Computed values

EuAsO$_{2}$Cl (P2$_{1}$/m, no. 11) | r²SCAN | E$_{form}$: -2.1 eV/atom
Mg$_{3}$Pt$_{12}$Sb (P4/mmm, no. 123) | r²SCAN | (ρλ)_max (worst transport axis): 20.2 ×10⁻¹⁶ Ω m²
Sc3SiN (P4/mbm) | r²SCAN | nearest-neighbour Sc–N distance: 2.19 Å | nearest-neighbour Sc–Si distance: 2.81 Å
Sr$_{2}$La$_{6}$Cu$_{7}$FeO$_{20}$ (Pm, no. 6) | r2SCAN+U | average volume per atom: 13 A^3/atom
SrCaPt8B2 (P6/mmm) | r²SCAN | ħω_p: 4.27 eV | root-mean-square Fermi velocity: 5.20 ×10⁵ m/s | resistivity–mean free path product (ρλ): 14.9 ×10⁻¹⁶ Ω m² | minimum plasma energy ħω_p: 3.63 eV | largest principal plasma frequency: 5.32 eV | product of resistivity and electron mean free path along the most favourable axis: 10.3 ×10⁻¹⁶ Ω m²
Ta$_{4}$SnC$_{2}$As (P-6m2, no. 187) | r²SCAN | real permittivity ε′ at 633 nm: -0.20 | Im(ε) at 633 nm: 19
Ag$_{3}$In$_{2}$SbSe$_{6}$ (P-3m1, no. 164) | r²SCAN | mean Bader effective charge Q$_{B}$ of Ag: 0.42 e | mean Bader effective charge Q$_{B}$ of In: 1.19 e | mean Bader effective charge Q$_{B}$ of Sb: 0.98 e | mean Bader effective charge Q$_{B}$ of Se: -0.77 e
La$_{4}$In$_{3}$Sn (I4/mmm, no. 139) | r²SCAN | average interband dielectric loss factor ε″ over the 800–2500 nm band: 40
Mg$_{6}$AgAu$_{3}$ (P2$_{1}$/m, no. 11) | r²SCAN | E$_{form}$: -0.4 eV/atom
Ba$_{2}$Ac$_{2}$Te$_{5}$ (Cmce, no. 64) | r2SCAN+rVV10 | mean Bader effective charge Q$_{B}$ of Ba: 1.41 e | mean Bader effective charge Q$_{B}$ of Ac: 1.88 e | mean Bader effective charge Q$_{B}$ of Te: -1.32 e
Zr$_{2}$N (P4$_{2}$/mnm, no. 136) | r²SCAN | shear modulus: 71.5 GPa | Young's modulus: 190 GPa | Poisson's ratio ν: 0.33 | ρ: 6.74 g/cm^3 | inverse volume compressibility: 184 GPa | universal anisotropy factor A$_{U}$: 8.2
C$_{12}$H$_{12}$HgI$_{2}$N$_{2}$ (P-1, no. 2) | r2SCAN + SOC | valence-band spin splitting: 0.00 meV | α (VB spin splitting): 0.00 eV Å | SOC-induced conduction-band spin splitting: 0.00 meV | conduction-band spin-splitting coefficient α: 0.00 eV Å
Cs$_{3}$Sr$_{2}$Br$_{7}$ (I4/mmm, no. 139) | r2SCAN+rVV10 | energy above hull (E$_{hull}$): 41 meV per atom | energy of cohesion: 3.60 eV/atom | ρ: 3.67 g/cm^3
KLiZrO$_{3}$ (Cmcm, no. 63) | r²SCAN | mean Bader effective charge Q$_{B}$ of K: 0.85 e | mean Bader effective charge Q$_{B}$ of Li: 0.86 e | mean Bader effective charge Q$_{B}$ of Zr: 2.60 e | mean Bader effective charge Q$_{B}$ of O: -1.44 e
Y4GaSiN (Cmcm) | r²SCAN | electric field gradient V$_{zz}$ at N: 3.97 ×10²¹ V/m² | EFG asymmetry parameter η at the N site: 0.00 | N NQCC (absolute value): 1.96 MHz | highest N NQR frequency: 1.47 MHz
CaAg5Ga7 (Imm2) | r²SCAN | (ρλ)_max (worst transport axis): 18.6 ×10⁻¹⁶ Ω m²